First-principles data

| Crystal | Symmetry | Case | Theory | d(H–Si) at the defect (64-atom host supercell, 1 k-point) [angstrom] |
|---|---|---|---|---|
| diamond cubic Si | Fd-3m | Ag–H defect pair (Ag_Si–H_i), Cs-symmetric defect, net charge -1 | HSE06 at r²SCAN's lattice | 1.529 |